Compound; Symmetry; System; Functional; V/N [Å3/atom]
cadmium beryllium selenide CdBe₂₆Se₂₇; F-43m; without spin polarization; r²SCAN; 17.6
La1 O1 P1 Zn1; P4/nmm; -; r2SCAN+rVV10; 17.9
HfTi2N; Cmmm; -; r²SCAN; 14.8
Sc3SbO7; C2221; -; r²SCAN; 11.5
AgCuI2; I-42d; -; r²SCAN; 31.1
Sc7In8VSe16; C2/m; -; HSEsol; 24.2
strontium zinc oxide SrZn₂O₃; Immm; -; HSE06; 12.4
TiTa2Mo; F-43m; -; r²SCAN; 16.9